## PdPtRuTa (space group Pmmm, #47), neutral Pd-on-Pt antisite defect, supercell size: 32 atoms, reference: pure elements
r2SCAN+SOC results
remark: doubtful: it includes the strain energy of another functional's geometry
E_form: 0.55 eV

## AlB5P5As (space group Pm), neutral P vacancy (site 3 of 5), 24-atom cell, from the pure elements
vdW-DF2 results
remark: doubtful: it includes the strain energy of another functional's geometry
E_form: 4.58 eV